Calculated properties

Within r2SCAN+U, LiMnVO5 (R3, No. 146) (remark: the magnetic order is undecided) is found to have a largest atomic moment of 2.63 μB, a magnetisation of 0.37 T and a lead of parallel spins over the best other order of -0.1 meV per magnetic atom.